Simulation summary

Q: What does r2SCAN+U give for VSiO₃(PO₄) (No. 1)?
A: The mean atomic volume is 11.1 A^3/atom.